a single gas-phase pair of neutral Sb and Hg atoms (lowest electronic state found, relative to the separated-atom limit) was studied in scalar-relativistic LDA (remark: not checked against measurements), where its interaction energy (0.9 Å apart) equals 536.5 eV, its interaction energy (1 Å apart) equals 341.5 eV, its interaction energy (1.1 Å apart) equals 219.3 eV, its interaction energy (1.2 Å apart) equals 141.7 eV, its interaction energy (1.3 Å apart) equals 91.30 eV and its interaction energy (1.4 Å apart) equals 58.90 eV.

Within scalar-relativistic PBE0, an isolated pair of neutral Tc and Sn atoms (lowest electronic state found, relative to the separate atoms) (remark: not checked against measurements) is found to have an interaction energy (1.4 Å apart) of 45.22 eV, an interaction energy (1.5 Å apart) of 29.70 eV, an interaction energy (1.6 Å apart) of 18.75 eV, an interaction energy (1.8 Å apart) of 6.272 eV, an interaction energy (2 Å apart) of 0.557 eV and an interaction energy (2.2 Å apart) of -1.801 eV.

Within scalar-relativistic r2SCAN, an isolated pair of neutral Ar and Zr atoms (lowest electronic state found, relative to the separate atoms) (remark: not checked against measurements; r2SCAN's free Zr atom has a configuration that isn't the lowest in CCSD(T)) is found to have an interaction energy (1 Å apart) of 132.6 eV, an interaction energy (1.1 Å apart) of 89.48 eV, an interaction energy (1.2 Å apart) of 60.94 eV, an interaction energy (1.3 Å apart) of 41.77 eV, an interaction energy (1.4 Å apart) of 28.96 eV and an interaction energy (1.5 Å apart) of 20.19 eV.

Within scalar-relativistic LDA, a single gas-phase pair of neutral Br and Xe atoms (lowest electronic state found, relative to the separated-atom limit) (remark: not checked against measurements) is found to have an interaction energy (2.2 Å apart) of 2.248 eV, an interaction energy (2.4 Å apart) of 0.602 eV, an interaction energy (2.6 Å apart) of -0.134 eV, an interaction energy (2.8 Å apart) of -0.404 eV and an interaction energy (3 Å apart) of -0.452 eV.

a single gas-phase pair of neutral C and N atoms (lowest electronic state found, relative to the separated-atom limit) was studied in scalar-relativistic MP2 (remark: not checked against measurements), where its interaction energy (0.25 Å apart) equals 660.7 eV, its interaction energy (0.3 Å apart) equals 444.3 eV, its interaction energy (0.35 Å apart) equals 314.8 eV, its interaction energy (0.4 Å apart) equals 232.7 eV, its interaction energy (0.45 Å apart) equals 175.7 eV and its interaction energy (0.5 Å apart) equals 130.4 eV.

Within scalar-relativistic PBE0, a single gas-phase pair of neutral B and Sc atoms (lowest electronic state found, relative to the separated-atom limit) (remark: not checked against measurements) is found to have an interaction energy (0.1 Å apart) of 7849.4 eV, an interaction energy (0.125 Å apart) of 5525.2 eV, an interaction energy (0.15 Å apart) of 4093.1 eV, an interaction energy (0.2 Å apart) of 2450.6 eV, an interaction energy (0.25 Å apart) of 1558.9 eV and an interaction energy (0.3 Å apart) of 1034.2 eV.

Within scalar-relativistic MP2, an isolated pair of neutral Ru and Te atoms (lowest electronic state found, relative to the separate atoms) (remark: not checked against measurements; far from CCSD(T), as second order isn't enough) is found to have an interaction energy (1.6 Å apart) of 15.02 eV.

a single gas-phase pair of neutral Tc and Pd atoms (lowest electronic state found, relative to the separated-atom limit) was studied in scalar-relativistic PBE0 (remark: not checked against measurements), where its interaction energy (0.3 Å apart) equals 11551.5 eV, its interaction energy (0.35 Å apart) equals 7944.9 eV, its interaction energy (0.4 Å apart) equals 5466.8 eV, its interaction energy (0.45 Å apart) equals 3873.4 eV, its interaction energy (0.5 Å apart) equals 2839.3 eV and its interaction energy (0.6 Å apart) equals 1622.3 eV.